According to DFT-r2SCAN, orthorhombic NiCrSi (space group Pnma) (spins up-down-up-down) (remark: doubtful) has a total energy with respect to the solution started from parallel spins of -2.675 meV per Cr atom. At the GAM level, C12H8O2S (space group C2/c) (at 1.5 GPa) shows a CBM effective mass of 3.45 mₑ. At the RPA@r2SCAN level, monoclinic SnSeTe (space group P21/m) shows a formation energy per atom of -0.23 eV atom⁻¹. At the PBEsol+DMFT level, hexagonal close-packed Ru (+1.12% shear strain between [1-100] and [0001]) shows a largest persistent d-electron local moment in the paramagnet of 0.081 μB, a maximum instantaneous local moment of a d shell of 1.585 μB and a m*/m_band of 1.185. At the DFT (LDA) level, tetragonal Zn4CuPt5 (space group P4/mmm) shows a density of states N(E) averaged over approximately EF ± 0.2 eV of 0.265 states/eV per atom. At the DFT-r2SCAN level, MgAuSn2 (space group Cmcm) shows a volumetric mass density of 8.180 g/cm^3, a ⟨dNN⟩ of 2.849 angstrom, a lattice parameter a of 4.182 angstrom, a cell length b of 10.34 angstrom, a unit cell dimension c of 8.615 angstrom and a mean distance d_avg of the 9 nearest atoms from the Au site of 2.937 angstrom. According to r2SCAN+D3(BJ), NbMoSe4 (space group Pm) has a lattice parameter a of 5.874 angstrom, a cell length b of 3.390 angstrom, a unit cell dimension c of 6.638 angstrom, a volumetric mass density of 6.648 g/cm^3, a ⟨dNN⟩ of 2.545 angstrom and an interaxial angle β in the conventional cell of 107.5 °. According to SevenNet-0 (machine-learned potential), orthorhombic Zn2Pt3Mg3 (space group Immm) (+1% biaxial strain in the (001) plane) has an energy difference ΔE with respect to the unstrained lattice of 1.131 meV atom⁻¹ and a direction-averaged in-plane stress σip (positive for tension) of 1.131 GPa. At the HISS level, orthorhombic AlMn2WB4 (space group Pmmm) shows a density of states N(E) averaged over approximately EF ± 0.2 eV of 0.269 states/eV per atom, a spin polarization near the Fermi level of -37.10 % and a largest on-site spin moment of 2.879 μB. At the DFT (LDA) level, rhombohedral InKCl3 (space group R-3) shows a CBM effective mass of 0.56 mₑ. According to DFT-r2SCAN, cubic In3S4 (space group Fd-3m) (+2% biaxial strain in the (001) plane) has a volumetric mass density of 4.609 g/cm^3, a ⟨dNN⟩ of 2.594 angstrom, a distance from sulfur to the closest atom in its first coordination shell of 2.572 angstrom, a d_max from S to its first coordination shell of 2.695 angstrom and a strain component in the direction normal to (001) of -3.015 %. At the r2SCAN+D3(BJ) level, monoclinic C6H9N3S2 (space group P21) (-1.2% biaxial strain in the (001) plane) shows a mean atomic volume of 11.3 A^3/atom.